Calculated properties

CsRb2K3TeS2Se3 (space group P1) / HSE06 hybrid DFT / mean bond length at the Cs site for 12-fold coordination: 4.045 Å